DFT results

At the r²SCAN level, kamiokite (Fe2Mo3O8) shows a magnetic moment of 0.00 μB per atom.
At the r²SCAN+rVV10 level, TlGa5Te8 [P2] shows a magnetic moment of 0.00 μB per atom.
At the r²SCAN level, SnWO4 [C2/c] shows a magnetic moment of 0.00 μB per atom.
According to r²SCAN, CaMgB4 [P6/mmm, hexagonal] has a magnetic moment of 0.00 μB per atom.